DFT results

Q: What does HSE06 give for near-interface O interstitial in the o-Hf0.5Zr0.5O2(100)/a-Al2O3 stack (4.7 Å into the orthorhombic Hf0.5Zr0.5O2 from interface 2, bonded to 1 Hf + 2 Zr at charge 0, bonded to 2 Hf + 2 Zr at charge -2, Fermi level at the VBM of orthorhombic Hf0.5Zr0.5O2, against O2 molecules) (remark: one site in one model; the defect moves or rebonds away from this site; its depth differs with its charge; not checked against measurements)?
A: The formation energy (charge -1) is 4.48 eV and the formation energy (charge -2) is 6.26 eV.

Q: What does r2SCAN give for O interstitial near the amorphous Al2O3/amorphous InGa3Zn2O8 interface (4.4 Å into the amorphous InGa3Zn2O8 from interface 1, bonded to 1 In + 2 O at charge +2, bonded to 1 Ga + 1 In + 1 Zn at charge -2, Fermi level at the VBM of amorphous InGa3Zn2O8, against O2 molecules) (remark: one site in one model; the defect moves or rebonds away from this site; its depth differs with its charge; not checked against measurements)?
A: The formation energy (charge -1) is 1.61 eV and the formation energy (charge -2) is 2.08 eV.

Q: What does optB88-vdW//rev-vdW-DF2 give for Mo(CH3C(CH2)(CH3)N)((CH3)3CN) adsorbed on Si-terminated Mo5Si3(110) (remark: the same calculation in rev-vdW-DF2 missed its lab check)?
A: The formation energy (against Mo(s), CH4(g), NH3(g) and H2(g)) is 4.04 eV.

Q: What does optB88-vdW//rev-vdW-DF2 give for the CH3CHCH2N(CH3)CH3 adsorbate on a Ni/Si-terminated NiSi(010) slab (bulk axes b < a < c) (remark: the same calculation in rev-vdW-DF2 missed its lab check)?
A: The formation energy (against CH4(g), NH3(g) and H2(g)) is 2.33 eV.

Q: What does rev-vdW-DF2 give for CH3CH(CH3)N on Al-terminated Ni2Al3(10-11) (remark: this method missed its lab check)?
A: The formation energy (against CH4(g), NH3(g) and H2(g)) is 0.61 eV.

Q: What does RPBE//rev-vdW-DF2 give for SiHI2 adsorbed on Si-terminated PtSi(011) (axes b < a < c) precovered with 15.8 Si per nm² (1.58 nm² cell) (remark: the same calculation in rev-vdW-DF2 missed its lab check on clean surfaces; the surface itself rearranges; the search may have missed a lower arrangement of the layer)?
A: The formation energy (against HI(g), SiH4(g) and H2(g)) is -1.58 eV and the change in adsorption energy from the clean surface (positive if weaker) is 0.27 eV.

Q: What does optB88-vdW//rev-vdW-DF2 give for NH2N adsorbed on the Ir (100) facet (remark: the same calculation in rev-vdW-DF2 missed its lab check)?
A: The formation energy (against NH3(g) and H2(g)) is 0.72 eV.

Task: estimate the r2SCAN result for the F dopant at the O site of amorphous Ga-Zn-O with cation ratio Ga:Zn = 2:1 (at an O site originally bonded to Ga at 1.81 Å, Ga at 1.88 Å, Zn at 1.99 Å, Fermi level at the conduction band minimum, against ½F2 and ½O2) (remark: a learned potential made the glass; not checked against measurements; one site in one model; includes a lasting rearrangement of the glass).
Answer: formation energy (charge +1) -0.21 eV

Task: estimate the optB88-vdW//rev-vdW-DF2 result for atomic Ni adsorbed on Si-terminated NiSi2(111) precovered with 15.6 Ni per nm² (1.15 nm² cell) (remark: the same calculation in rev-vdW-DF2 missed its lab check on clean surfaces).
Answer: formation energy (against Ni(s)) 0.65 eV and change in adsorption energy from the clean surface (positive if weaker) 0.88 eV

Task: estimate the RPBE//rev-vdW-DF2 result for atomic H adsorbed on Si-terminated NbSi2(10-12) precovered with 9.8 Si per nm² (1.53 nm² cell) (remark: the same calculation in rev-vdW-DF2 missed its lab check on clean surfaces).
Answer: formation energy (against H2(g)) -0.37 eV and change in adsorption energy from the clean surface (positive if weaker) -0.05 eV

Q: What does rev-vdW-DF2 give for CH2* on Rh(111) at an acac precoverage of 1.9 nm⁻² (1.57 nm² cell, acac: acetylacetonate) (remark: this method missed its lab check on clean surfaces)?
A: The formation energy (against CH4(g) and H2(g)) is 0.79 eV.

Task: estimate the r2SCAN+rVV10//rev-vdW-DF2 result for SiH3 on the Si-terminated RhSi(011) surface (MnP type, axes b < a < c) with a precoverage of 8.8 Cl per nm² (1.58 nm² cell) (remark: the same calculation in rev-vdW-DF2 missed its lab check on clean surfaces).
Answer: formation energy (against SiH4(g) and H2(g)) -1.01 eV

Q: What does HISS give for a Si monovacancy in the vicinity of the Si0.75Ge0.25(110)/SiO2 interface with Si0.75Ge0.25 biaxially strained to the Si lattice parameter (4.7 Å into the Si0.75Ge0.25 from interface 1, at a site bonded to 1 Ge + 3 Si, Fermi level at the VBM of Si0.75Ge0.25, against Si) (remark: one site in one model; not checked against measurements)?
A: The formation energy (charge 0) is 4.01 eV, the formation energy (charge -1) is 4.87 eV and the formation energy (charge -2) is 6.07 eV.

Q: What does rev-vdW-DF2 give for Hf(cyclo[CCHCHCHCH])(NH) adsorbed on Hf/N-terminated HfN(100) (remark: this method missed its lab check)?
A: The formation energy (against Hf(s), CH4(g), NH3(g) and H2(g)) is 3.35 eV.

Task: estimate the r2SCAN+rVV10//rev-vdW-DF2 result for AlH(CH3) adsorbed on Al-terminated γ-TiAl(110) precovered with 3.7 CH3CH(CH3)O per nm² (1.37 nm² cell) (remark: the same calculation in rev-vdW-DF2 missed its lab check on clean surfaces; the layer rearranges into a higher form than its reference, and a lower one may exist; the search may have missed a lower arrangement of the layer; the slab's lower magnetic state isn't used).
Answer: formation energy (against Al(s) and CH4(g)) -0.88 eV and change in adsorption energy from the clean surface (positive if weaker) -0.51 eV

Task: estimate the HISS result for F interstitial near the Si4O5N2–Si(001) interface (0.6 Å into the amorphous Si4O5N2 from interface 2, bonded to 1 Si at charge +1, bonded to 1 Si at charge -1, Fermi level at the VBM of Si, against F2 molecules) (remark: one site in one model; includes a wider rearrangement of the stack; not checked against measurements).
Answer: formation energy (charge +1) -4.49 eV